{"compound": "BaCdO2", "space_group": "P3121", "method": "HISS", "calculated band gap [eV]": 3.66}